With DFT (r2SCAN), we obtain for Ag (silver) in Fm-3m (under [100] uniaxial tensile stress) (remark: past the first instability in r2SCAN) a shortest Ag-Ag distance (among the unstrained crystal's neighbours, at the highest stress) of 2.71 Å and a longest Ag-Ag distance (among the unstrained crystal's neighbours, at the highest stress) of 3.37 Å.